r²SCAN run on TlAgCaF6 in P42nm finished: effective mass of electrons = 0.67 m₀
r²SCAN run on ReO3-type molybdic oxide in Pm-3m, no. 221 finished: effective mass of electrons = 0.24 m₀
r²SCAN run on NaAgZrS3 in P21/m, no. 11 finished: effective mass of electrons = 1.60 m₀
r²SCAN+rVV10 run on CsCl2F in P4/mmm finished: effective mass of electrons = 0.57 m₀
r²SCAN+U+rVV10 run on FeOF in Pmmn finished: effective mass of electrons = 4.90 m₀
r²SCAN+rVV10 run on AgCuHgI4 in P222, no. 16 finished: effective mass of electrons = 0.29 m₀
r²SCAN+rVV10 run on C13H12N4O7 in P-1, no. 2 finished: effective mass of electrons = 7.50 m₀
r²SCAN+rVV10 run on Cs2NbI4F2 in I4/mmm, no. 139 finished: effective mass of electrons = 21.00 m₀